Within r2SCAN+rVV10, Nb2SnTe4 (space group P21/c, no. 14) is found to have an elastic shear modulus of 24 GPa and a Young's modulus of 60 GPa.

Within r2SCAN+U, manganese orthogermanate (Mn2GeO4) (space group Fd-3m, no. 227) is found to have an elastic shear modulus of 70 GPa and a Young's modulus of 185 GPa.

Within r2SCAN, Mg4NiGe (space group P4/nbm) is found to have an elastic shear modulus of 37 GPa and a Young's modulus of 92 GPa.

SnTe (space group P63mc) was studied in r2SCAN+rVV10, where its elastic shear modulus equals 18 GPa and its Young's modulus equals 45 GPa. Measurements on SnTe (Fm-3m) find a shear modulus of 19.7 GPa (ultrasonic pulse echo) and a Young's modulus of 51.2 GPa (ultrasonic pulse echo).

Cu9Zn5 (space group R-3m, no. 166) was studied in r2SCAN, where its elastic shear modulus equals 45 GPa and its Young's modulus equals 121 GPa.

Cu2NiO4Ti (space group C2/m, no. 12) was studied in r2SCAN+U, where its elastic shear modulus equals 48 GPa and its Young's modulus equals 131 GPa.

Within r2SCAN, Ge2SiO6 (space group P42/mnm) is found to have an elastic shear modulus of 171 GPa and a Young's modulus of 423 GPa.

Within r2SCAN, Hf2O5P2Th2 (space group I4/mmm, no. 139) is found to have an elastic shear modulus of 63 GPa and a Young's modulus of 167 GPa.

ZrTaAsS (space group P3m1) was studied in r2SCAN+rVV10, where its elastic shear modulus equals 100 GPa and its Young's modulus equals 250 GPa.

Within r2SCAN, Ho6IrO12 (space group R-3, no. 148) is found to have an elastic shear modulus of 73 GPa and a Young's modulus of 191 GPa.

Within r2SCAN+rVV10, Br5Sn2Tl (space group Pna21, no. 33) is found to have an elastic shear modulus of 7 GPa and a Young's modulus of 19 GPa.

C2NiSc (space group Amm2, no. 38) was studied in PBEsol, where its elastic shear modulus equals 105 GPa and its Young's modulus equals 265 GPa.